Computed values

We ran r2SCAN+rVV10 on a HfSe3/HfNCl heterobilayer and found that its adhesion energy is 14.3 meV/Å², its d_int is 3.46 angstrom and its interfacial dipole is 0.0416 eV.
We ran r2SCAN+rVV10 on a Mo0.5W0.5S2/MoSSe heterobilayer and found that its adhesion energy is 17.8 meV/Å², its d_int is 3.50 angstrom and its interfacial dipole is 0.0389 eV.